Simulation summary

Task: estimate the r2SCAN result for 24R-SiC (space group R3m).
Answer: max. EO coefficient r_ij 0.39 pm/V, maximum electro-optic figure of merit n³r 6.78 pm/V and highest n³r normalized by the relative permittivity in the field direction 0.67 pm/V

Q: What does r2SCAN give for ordered AlAs0.5P0.5 (space group No. 115)?
A: The max. EO coefficient r_ij is 1.06 pm/V, the maximum electro-optic figure of merit n³r is 23.1 pm/V and the highest n³r normalized by the relative permittivity in the field direction is 2.34 pm/V.

Q: What does r2SCAN give for wurtzite beryllium telluride?
A: The max. EO coefficient r_ij is 0.27 pm/V, the maximum electro-optic figure of merit n³r is 4.90 pm/V and the highest n³r normalized by the relative permittivity in the field direction is 0.59 pm/V.

Task: estimate the r2SCAN result for Cu2Al2SeS3 (space group No. 5).
Answer: max. EO coefficient r_ij 0.54 pm/V, maximum electro-optic figure of merit n³r 8.42 pm/V and highest n³r normalized by the relative permittivity in the field direction 1.02 pm/V

Q: What does r2SCAN give for YAl7N8 (space group No. 8)?
A: The max. EO coefficient r_ij is 1.21 pm/V, the maximum electro-optic figure of merit n³r is 12.4 pm/V and the highest n³r normalized by the relative permittivity in the field direction is 1.22 pm/V.